First-principles data

When the calcium-tantalum pair (Ca(Zr)–Ta(Zr)) in m-zirconium(IV) oxide (energetically preferred configuration in each charge state) is calculated with HSE06 hybrid DFT (remark: the supercell may bias an open shell's anisotropy; its two charges lie on unlike sites or axes; not checked against measurements), the transition level above the valence band top at a hydrostatic volume change of -1.5% (-1/-2) is 5.022 eV, the transition level above the valence band top at a hydrostatic volume change of +1.5% (-1/-2) is 4.971 eV, the transition level above the valence band top at -2% biaxial strain in the (001) plane (-1/-2) is 5.184 eV, the transition level above the valence band top at +2% biaxial strain in the (001) plane (-1/-2) is 4.849 eV, the transition level above the valence band top at -1% strain under uniaxial stress along [100] (-1/-2) is 5.038 eV and the transition level above the valence band top at +1% strain under uniaxial stress along [100] (-1/-2) is 4.937 eV.
We ran HSE06 hybrid DFT on the sulfur-vacancy pair (S(C)–V(Si)) in 4H-carborundum (energetically preferred configuration in each charge state) (remark: the spin is unsure; its two charges lie on unlike sites or axes; not checked against measurements) and found that its transition level above the valence band top at a hydrostatic volume change of -1.5% (0/-1) is 1.861 eV, its transition level above the valence band top at a hydrostatic volume change of +1.5% (0/-1) is 1.847 eV, its transition level above the valence band top at -2% biaxial strain in the (001) plane (0/-1) is 1.699 eV, its transition level above the valence band top at +2% biaxial strain in the (001) plane (0/-1) is 1.865 eV, its transition level above the valence band top at -1% strain under uniaxial stress along [100] in the most favourable orientation (0/-1) is 1.749 eV and its transition level above the valence band top at +1% strain under uniaxial stress along [100] in the most favourable orientation (0/-1) is 1.820 eV.
When the titanium-vacancy pair (Ti(Si)–V(N)) in β-trisilicon tetranitride (energetically preferred configuration in each charge state) is calculated with HSE06 hybrid DFT (remark: the supercell may bias an open shell's anisotropy; not checked against measurements), the transition level above the valence band top at a hydrostatic volume change of -1.5% (0/-1) is 2.882 eV, the transition level above the valence band top at a hydrostatic volume change of +1.5% (0/-1) is 2.790 eV, the transition level above the valence band top at -2% biaxial strain in the (001) plane (0/-1) is 2.976 eV, the transition level above the valence band top at +2% biaxial strain in the (001) plane (0/-1) is 2.698 eV, the transition level above the valence band top at -1% strain under uniaxial stress along [100] in the most favourable orientation (0/-1) is 2.836 eV and the transition level above the valence band top at +1% strain under uniaxial stress along [100] in the most favourable orientation (0/-1) is 2.759 eV.
When the chlorine-vacancy pair (Cl(O)–V(O)) in red copper oxide [Pn-3m, No. 224] (energetically preferred configuration in each charge state) is calculated with HSE06 hybrid DFT (remark: the supercell may bias an open shell's anisotropy; a charge isn't stable at this strain; not checked against measurements), the transition level above the valence band top at a hydrostatic volume change of -1.5% (+1/0) is 1.411 eV, the transition level above the valence band top at a hydrostatic volume change of +1.5% (+1/0) is 1.618 eV, the transition level above the valence band top at -2% biaxial strain in the (001) plane in the most favourable orientation (+1/0) is 1.394 eV, the transition level above the valence band top at +2% biaxial strain in the (001) plane in the most favourable orientation (+1/0) is 1.454 eV, the transition level above the valence band top at -1% strain under uniaxial stress along [110] in the most favourable orientation (+1/0) is 1.452 eV and the transition level above the valence band top at +1% strain under uniaxial stress along [110] in the most favourable orientation (+1/0) is 1.468 eV.
We ran HSE06 hybrid DFT on the silver-hydrogen pair (Ag(Zn)–H(i)) in sphalerite (zinc monosulfide) (energetically preferred configuration in each charge state) (remark: the pair may not be bound; not checked against measurements) and found that its transition level above the valence band top at a hydrostatic volume change of -1.5% (0/-2) is 3.034 eV, its transition level above the valence band top at a hydrostatic volume change of +1.5% (0/-2) is 3.054 eV, its transition level above the valence band top at -2% biaxial strain in the (001) plane in the most favourable orientation (0/-2) is 2.979 eV, its transition level above the valence band top at +2% biaxial strain in the (001) plane in the most favourable orientation (0/-2) is 2.963 eV, its transition level above the valence band top at -1% strain under uniaxial stress along [110] in the most favourable orientation (0/-2) is 2.996 eV and its transition level above the valence band top at +1% strain under uniaxial stress along [110] in the most favourable orientation (0/-2) is 3.018 eV.
When the yttrium-yttrium pair (Y(La)–Y(La)) in hexagonal lanthanum sesquioxide (energetically preferred configuration in each charge state) is calculated with HSE06 hybrid DFT (remark: the supercell may bias an open shell's anisotropy; its two charges lie on unlike sites or axes; not checked against measurements), the transition level above the valence band top at a hydrostatic volume change of -1.5% (0/-1) is 5.222 eV, the transition level above the valence band top at a hydrostatic volume change of +1.5% (0/-1) is 5.162 eV, the transition level above the valence band top at -2% biaxial strain in the (001) plane (0/-1) is 5.287 eV, the transition level above the valence band top at +2% biaxial strain in the (001) plane (0/-1) is 4.965 eV, the transition level above the valence band top at -1% strain under uniaxial stress along [100] in the most favourable orientation (0/-1) is 5.160 eV and the transition level above the valence band top at +1% strain under uniaxial stress along [100] in the most favourable orientation (0/-1) is 5.157 eV.
We ran HSE06 hybrid DFT on the gallium-hydrogen pair (Ga(Al)–H(i)) in alpha-aluminum(III) oxide (energetically preferred configuration in each charge state) (remark: not checked against measurements) and found that its transition level above the valence band top at a hydrostatic volume change of -1.5% (+1/-1) is 5.365 eV, its transition level above the valence band top at a hydrostatic volume change of +1.5% (+1/-1) is 5.319 eV, its transition level above the valence band top at -2% biaxial strain in the (001) plane (+1/-1) is 5.502 eV, its transition level above the valence band top at +2% biaxial strain in the (001) plane (+1/-1) is 4.981 eV, its transition level above the valence band top at -1% strain under uniaxial stress along [100] in the most favourable orientation (+1/-1) is 5.379 eV and its transition level above the valence band top at +1% strain under uniaxial stress along [100] in the most favourable orientation (+1/-1) is 5.294 eV.
We ran HSE06 hybrid DFT on a palladium atom occupying a gallium lattice site (Pd(Ga)) in zinc-blende gallium monoarsenide [F-43m, No. 216] (energetically preferred configuration in each charge state) (remark: the spin is unsure) and found that its transition level above the valence band top at a hydrostatic volume change of -1.5% (0/-1) is 0.606 eV, its transition level above the valence band top at a hydrostatic volume change of +1.5% (0/-1) is 0.606 eV, its transition level above the valence band top at -2% biaxial strain in the (001) plane in the most favourable orientation (0/-1) is 0.420 eV, its transition level above the valence band top at +2% biaxial strain in the (001) plane in the most favourable orientation (0/-1) is 0.398 eV, its transition level above the valence band top at -1% strain under uniaxial stress along [110] in the most favourable orientation (0/-1) is 0.524 eV and its transition level above the valence band top at +1% strain under uniaxial stress along [110] in the most favourable orientation (0/-1) is 0.515 eV.